{"compound": "SrTeO4", "space_group": "P2/c", "method": "PBEsol", "formation enthalpy [eV/atom]": -1.8}
{"compound": "Zn6HgS6Se", "space_group": "R3m", "method": "LDA", "effective mass of electrons [m_0]": 0.11}
{"compound": "Ba2MgTe2Cl2", "space_group": "I4/mmm", "method": "TASK", "directionally averaged hole effective mass (harmonic mean) [m_0]": 0.536}
{"compound": "ordered Al1.5Ga0.5SbBi", "space_group": "Fmm2", "system": "under uniaxial strain of -1% in the [010] direction", "method": "PBEsol+D3(BJ)", "theoretical smallest valence-to-conduction band gap at the same k-point [eV]": 0.378}
{"compound": "Sc2RuAl", "space_group": "Fm-3m", "system": "lattice fixed to that of Sc2RuCo", "method": "WC", "theoretical band-gap energy [eV]": 0.0}
{"compound": "PtCu3", "space_group": "Cmmm", "method": "LDA", "lowest q = 0 optical phonon frequency ν_opt (minus sign if imaginary) [cm^-1]": 81.65}
{"compound": "CdZnSi2As4", "space_group": "I-4", "method": "HSE06", "formation enthalpy [eV/atom]": -0.2}
{"compound": "Mg2C", "space_group": "Fm-3m", "system": "-1.5% biaxial strain parallel to (001)", "method": "r²SCAN+D4", "volume [Å3/atom]": 13}